First-principles data

single Mo adatom on clean GaAs(110), allowing chemical reaction with the surface; PBEsol (remark: the same calculation in r2SCAN+rVV10 missed its lab check; may include a change of the surface itself; an atom lies within the surface; it reacts with the surface, and a lower structure may well be missing); adsorption energy relative to the isolated gas-phase atom (positive = exothermic): 4.51 eV
Mn_1 on Ta(110), adsorption only, no surface reaction; RPBE (remark: the same calculation in r2SCAN+rVV10 missed its lab check); adsorption energy relative to the isolated gas-phase atom (positive = exothermic): 3.01 eV
single Mn atom adsorbed on monolayer 1T-SnS$_{2}$, allowing chemical reaction with the surface; HSE06+D3(BJ)//r²SCAN+rVV10 (remark: the same calculation in r2SCAN+rVV10 missed its lab check; it reacts with the surface, and a lower structure may well be missing); adsorption energy relative to the isolated gas-phase atom (positive = exothermic): 3.03 eV
a single Sb adatom on Si(100)-(2×1), with one H on each dimer atom, unreacted with the surface; HSE06+D3(BJ)//r²SCAN+rVV10 (remark: the same calculation in r2SCAN+rVV10 missed its lab check; rests on an intact structure that is metastable against reacting with the surface); adsorption energy relative to the isolated gas-phase atom (positive = exothermic): 0.45 eV
single Fe adatom on clean GaN(10-10), adsorption only, no surface reaction; PBEsol (remark: the same calculation in r2SCAN+rVV10 missed its lab check; the intact adatom is only metastable); adsorption energy relative to the isolated gas-phase atom (positive = exothermic): 2.85 eV
single Sb adatom on bare rutile TiO2(110), adsorption only, no surface reaction; PBEsol (remark: the same calculation in r2SCAN+rVV10 missed its lab check; depends on the slab's thickness); adsorption energy relative to the isolated gas-phase atom (positive = exothermic): 1.61 eV
single Mn adatom on α-cristobalite SiO2(101) with 2.4 OSiMe3 and 2.4 OH per nm², adsorption only, no surface reaction; r²SCAN+rVV10 (remark: this method missed its lab check; an atom lies within the surface); adsorption energy relative to the isolated gas-phase atom (positive = exothermic): 0.34 eV
Fe_1 on Cu(111), adsorption only, no surface reaction; RPBE (remark: the same calculation in r2SCAN+rVV10 missed its lab check); adsorption energy relative to the isolated gas-phase atom (positive = exothermic): 2.36 eV